First-principles data

* the reaction CCHCHCHO* → CCHCHCO* + H* on Ru(10-11): r2SCAN+rVV10//rev-vdW-DF2 (remark: the same calculation in rev-vdW-DF2 missed its lab check) barrier height from the adsorbed reactant to the transition state 0.25 eV
* elementary step CH₃C(CH₂)N* + * → CH₃C(CH)N* + H* on Mo(110): rev-vdW-DF2 (remark: this method missed its lab check) barrier height from the adsorbed reactant to the transition state 0.45 eV